DFT results

Formula; Space group; Case; Method; Result
TiGe2O6; C2/c; at 600 K; r2SCAN meta-GGA; "κ_lat (a axis) 1.6 W/(m K); b-direction phonon thermal conductivity kph 1.6 W/(m K); phonon thermal conductivity parallel to c 2.4 W/(m K)"
kieserite-type NiSeO4·H2O; -; at 300 K; r2SCAN+U; "κ_lat (a axis) 5.1 W/(m K); b-direction phonon thermal conductivity kph 4.5 W/(m K); phonon thermal conductivity parallel to c 3.2 W/(m K)"
CaSbAsO6; P-31c; at 300 K; r2SCAN meta-GGA; "lattice thermal conductivity 12 W/(m K); isotopically pure lattice thermal conductivity 12 W/(m K); κL at 100 nm grain size 7.4 W/(m K); lattice heat diffusivity 5.0 mm²/s; volumetric heat capacity at constant volume 2.38 MJ/(m³ K); anharmonic phonon linewidth as a percentage of phonon frequency (weighted by heat capacity) 0.90"
InAlSe3; Cmc2_1; at 600 K; r2SCAN+rVV10; "κ_lat (a axis) 2.0 W/(m K); b-direction phonon thermal conductivity kph 0.47 W/(m K); phonon thermal conductivity parallel to c 1.9 W/(m K)"
RbFe2F6; Pnma; at 300 K; r2SCAN+U; "lattice thermal conductivity 1.3 W/(m K); isotopically pure lattice thermal conductivity 1.3 W/(m K); κL at 100 nm grain size 1.2 W/(m K); lattice heat diffusivity 0.51 mm²/s; volumetric heat capacity at constant volume 2.45 MJ/(m³ K); anharmonic phonon linewidth as a percentage of phonon frequency (weighted by heat capacity) 5.2"
Ca2CrN3; P-1; at 600 K; r2SCAN meta-GGA; "lattice thermal conductivity 3.2 W/(m K); isotopically pure lattice thermal conductivity 3.2 W/(m K); κL at 100 nm grain size 2.7 W/(m K); lattice heat diffusivity 1.1 mm²/s; volumetric heat capacity at constant volume 2.80 MJ/(m³ K); anharmonic phonon linewidth as a percentage of phonon frequency (weighted by heat capacity) 3.9"
Sr2V2O7; P-1; at 600 K; r2SCAN meta-GGA; "lattice thermal conductivity 1.2 W/(m K); isotopically pure lattice thermal conductivity 1.2 W/(m K); κL at 100 nm grain size 1.1 W/(m K); lattice heat diffusivity 0.45 mm²/s; volumetric heat capacity at constant volume 2.64 MJ/(m³ K); anharmonic phonon linewidth as a percentage of phonon frequency (weighted by heat capacity) 7.9"
LaNbO4; I41/a; at 600 K; r2SCAN meta-GGA; "κ_lat (a axis) 2.0 W/(m K); b-direction phonon thermal conductivity kph 2.0 W/(m K); phonon thermal conductivity parallel to c 1.7 W/(m K)"
CaZrS3; Pnma; at 300 K; r2SCAN meta-GGA; "κ_lat (a axis) 2.4 W/(m K); b-direction phonon thermal conductivity kph 3.7 W/(m K); phonon thermal conductivity parallel to c 1.6 W/(m K)"
Y2GeTe4; C2/m; at 300 K; r2SCAN+rVV10; "lattice thermal conductivity 0.86 W/(m K); isotopically pure lattice thermal conductivity 0.86 W/(m K); κL at 100 nm grain size 0.71 W/(m K); lattice heat diffusivity 0.69 mm²/s; volumetric heat capacity at constant volume 1.24 MJ/(m³ K); anharmonic phonon linewidth as a percentage of phonon frequency (weighted by heat capacity) 6.0"
Na2TiCl4; Pbam; at 300 K; r2SCAN+U; "lattice thermal conductivity 1.2 W/(m K); isotopically pure lattice thermal conductivity 1.2 W/(m K); κL at 100 nm grain size 1.1 W/(m K); lattice heat diffusivity 0.72 mm²/s; volumetric heat capacity at constant volume 1.72 MJ/(m³ K); anharmonic phonon linewidth as a percentage of phonon frequency (weighted by heat capacity) 5.8"
Sr2CaO3; Fddd; at 600 K; r2SCAN meta-GGA; "κ_lat (a axis) 3.1 W/(m K); b-direction phonon thermal conductivity kph 3.3 W/(m K); phonon thermal conductivity parallel to c 3.0 W/(m K)"
PbTi2O6; C2/m; at 300 K; r2SCAN meta-GGA; "κ_lat (a axis) 4.9 W/(m K); b-direction phonon thermal conductivity kph 7.2 W/(m K); phonon thermal conductivity parallel to c 5.2 W/(m K)"
Zn3MnS4; P3m1; at 300 K; r2SCAN meta-GGA; "lattice thermal conductivity 21 W/(m K); isotopically pure lattice thermal conductivity 22 W/(m K); κL at 100 nm grain size 7.8 W/(m K); lattice heat diffusivity 11 mm²/s; volumetric heat capacity at constant volume 1.87 MJ/(m³ K); anharmonic phonon linewidth as a percentage of phonon frequency (weighted by heat capacity) 1.7"
Sr2SiO3Cl2; I4/m; at 300 K; r2SCAN meta-GGA; "κ_lat (a axis) 0.94 W/(m K); b-direction phonon thermal conductivity kph 0.94 W/(m K); phonon thermal conductivity parallel to c 1.1 W/(m K)"
La2YAgS5; Cmc2_1; at 300 K; r2SCAN meta-GGA; "κ_lat (a axis) 1.1 W/(m K); b-direction phonon thermal conductivity kph 0.54 W/(m K); phonon thermal conductivity parallel to c 0.54 W/(m K)"
Bi2Se2S; R3m; at 300 K; r2SCAN+rVV10; "κ_lat (a axis) 2.6 W/(m K); b-direction phonon thermal conductivity kph 2.6 W/(m K); phonon thermal conductivity parallel to c 0.76 W/(m K)"
ZnInPS; R3m; at 300 K; r2SCAN meta-GGA; "lattice thermal conductivity 13 W/(m K); isotopically pure lattice thermal conductivity 13 W/(m K); κL at 100 nm grain size 5.5 W/(m K); lattice heat diffusivity 8.1 mm²/s; volumetric heat capacity at constant volume 1.64 MJ/(m³ K); anharmonic phonon linewidth as a percentage of phonon frequency (weighted by heat capacity) 2.0"
Rb2PdF4; P4/mmm; at 300 K; r2SCAN meta-GGA; "lattice thermal conductivity 1.0 W/(m K); isotopically pure lattice thermal conductivity 1.0 W/(m K); κL at 100 nm grain size 0.86 W/(m K); lattice heat diffusivity 0.58 mm²/s; volumetric heat capacity at constant volume 1.78 MJ/(m³ K); anharmonic phonon linewidth as a percentage of phonon frequency (weighted by heat capacity) 7.3"
Al4SnS7; Pmn2_1; at 600 K; r2SCAN meta-GGA; "κ_lat (a axis) 1.5 W/(m K); b-direction phonon thermal conductivity kph 1.7 W/(m K); phonon thermal conductivity parallel to c 2.3 W/(m K)"
Ca2Nb2O7; P-1; at 300 K; r2SCAN meta-GGA; "lattice thermal conductivity 2.6 W/(m K); isotopically pure lattice thermal conductivity 2.6 W/(m K); κL at 100 nm grain size 2.1 W/(m K); lattice heat diffusivity 1.2 mm²/s; volumetric heat capacity at constant volume 2.16 MJ/(m³ K); anharmonic phonon linewidth as a percentage of phonon frequency (weighted by heat capacity) 3.0"
MgZrO3; R-3; at 600 K; r2SCAN meta-GGA; "κ_lat (a axis) 4.3 W/(m K); b-direction phonon thermal conductivity kph 4.3 W/(m K); phonon thermal conductivity parallel to c 4.2 W/(m K)"
AgSnO(PO4); C2/c; at 300 K; r2SCAN meta-GGA; "lattice thermal conductivity 2.4 W/(m K); isotopically pure lattice thermal conductivity 2.4 W/(m K); κL at 100 nm grain size 2.1 W/(m K); lattice heat diffusivity 1.0 mm²/s; volumetric heat capacity at constant volume 2.36 MJ/(m³ K); anharmonic phonon linewidth as a percentage of phonon frequency (weighted by heat capacity) 3.4"
FeAl3; P4_2/mnm; at 600 K; r2SCAN meta-GGA; "lattice thermal conductivity 4.3 W/(m K); isotopically pure lattice thermal conductivity 4.4 W/(m K); κL at 100 nm grain size 3.4 W/(m K); lattice heat diffusivity 1.7 mm²/s; volumetric heat capacity at constant volume 2.61 MJ/(m³ K); anharmonic phonon linewidth as a percentage of phonon frequency (weighted by heat capacity) 2.7"
NaLiS; P4/nmm; at 600 K; r2SCAN meta-GGA; "lattice thermal conductivity 2.0 W/(m K); isotopically pure lattice thermal conductivity 2.0 W/(m K); κL at 100 nm grain size 1.8 W/(m K); lattice heat diffusivity 0.87 mm²/s; volumetric heat capacity at constant volume 2.30 MJ/(m³ K); anharmonic phonon linewidth as a percentage of phonon frequency (weighted by heat capacity) 7.1"
SrGeOSe2; P212121; at 600 K; r2SCAN meta-GGA; "κ_lat (a axis) 0.83 W/(m K); b-direction phonon thermal conductivity kph 0.52 W/(m K); phonon thermal conductivity parallel to c 0.53 W/(m K)"
VW3Se8; P-6m2; at 600 K; r2SCAN+rVV10; "κ_lat (a axis) 24 W/(m K); b-direction phonon thermal conductivity kph 24 W/(m K); phonon thermal conductivity parallel to c 0.47 W/(m K)"
AgInTeS; Cc; at 300 K; r2SCAN+rVV10; "lattice thermal conductivity 0.89 W/(m K); isotopically pure lattice thermal conductivity 0.90 W/(m K); κL at 100 nm grain size 0.63 W/(m K); lattice heat diffusivity 0.64 mm²/s; volumetric heat capacity at constant volume 1.39 MJ/(m³ K); anharmonic phonon linewidth as a percentage of phonon frequency (weighted by heat capacity) 5.1"
La4O4SeS2; Amm2; at 300 K; r2SCAN meta-GGA; "lattice thermal conductivity 6.3 W/(m K); isotopically pure lattice thermal conductivity 6.3 W/(m K); κL at 100 nm grain size 4.1 W/(m K); lattice heat diffusivity 3.5 mm²/s; volumetric heat capacity at constant volume 1.78 MJ/(m³ K); anharmonic phonon linewidth as a percentage of phonon frequency (weighted by heat capacity) 1.7"
SrYCuS3; Pnma; at 600 K; r2SCAN meta-GGA; "κ_lat (a axis) 0.95 W/(m K); b-direction phonon thermal conductivity kph 1.9 W/(m K); phonon thermal conductivity parallel to c 0.89 W/(m K)"
Ca3Sn2S7; P6_3; at 300 K; r2SCAN+rVV10; "κ_lat (a axis) 1.8 W/(m K); b-direction phonon thermal conductivity kph 1.8 W/(m K); phonon thermal conductivity parallel to c 4.8 W/(m K)"
Sr4Zr4O11; Pm; at 300 K; r2SCAN meta-GGA; "lattice thermal conductivity 2.5 W/(m K); isotopically pure lattice thermal conductivity 2.5 W/(m K); κL at 100 nm grain size 2.1 W/(m K); lattice heat diffusivity 1.1 mm²/s; volumetric heat capacity at constant volume 2.36 MJ/(m³ K); anharmonic phonon linewidth as a percentage of phonon frequency (weighted by heat capacity) 3.8"